Simulation summary

Mg3PdAu (Cmcm), (010) surface, 7.9 Å film
functional: TM
workfunction: 3.29 eV

AgPd4O8 (C2/m), (110) facet, 15.6 Å slab
functional: r2SCAN+rVV10
remark: doubtful: it includes the strain energy of another functional's geometry
specific surface energy: 1.16 J/m^2

Ti2Ga2O7 (P21/c), cadmium on the gallium site, 1 of 8 replaced
functional: r2SCAN meta-GGA
substitutional energy: 3.64 eV

Ga5YLa4 (P4/mmm), (110) facet, 5.2 Å slab
functional: DFT (PBEsol)
workfunction: 2.86 eV

Nb4SnC2P (P-6m2)
functional: DFT (PBEsol)
density of states N(E) averaged over approximately E_F ± 0.4 eV: 0.422 states/eV per atom

CrSi (P4/nmm), (100) surface, 10.5 Å film
functional: PET-OMat-S (machine-learned potential)
specific surface energy: 2.59 J/m^2

Al2CuO4 (I41/amd), sodium on the aluminum site, 1 of 8 replaced
functional: DFT (PBEsol)
lattice constant a: 5.745 Å
c-axis length: 8.155 Å
average distance from the dopant site to its 6 nearest neighbors: 2.174 Å
change in cell volume per atom: 2.016 %

Hg3S2Te (Cc)
functional: Stillinger-Weber (force field)
compression modulus: 57 GPa

PtGe2 (Fm-3m), (110) facet, 10.6 Å slab
functional: HSE06 hybrid DFT
calculated band gap E_g: 0.00 eV
experiment: bulk PtGe2 (Pnnm): band gap = 0 eV (metallic, no gap)

InCuS2 (Pna21)
functional: PET-OMat-S (machine-learned potential)
lowest ω_opt(Γ) (< 0 if imaginary): 50.28 1/cm

In7N2P3As2 (Cm), Sn substituting for As (site 1 of 2), 25% Sn
functional: r2SCAN+D3(BJ)-ATM
remark: doubtful
cell spin magnetic moment: 0.330 μ_B
largest atomic spin magnetic moment: 0.093 μ_B

Pt2Te (C2/m), lead on the platinum site (8-fold site), 1 of 24 replaced
functional: r2SCAN meta-GGA
density of states N(E) averaged over approximately E_F ± 0.4 eV: 0.428 states/eV per atom